Task: estimate the r²SCAN-L result for Fe₄Al [I4/m, no. 87].
Answer: net magnetic moment μ 1.82 Bohr magnetons per atom